Computed values

## crystalline RhW/amorphous HfO2 interface, interfacial oxygen 2 nm⁻²
r²SCAN with HSE06 band edges results
remark: a learned potential made the glass; doubtful
p-type Schottky barrier height: 3.429 eV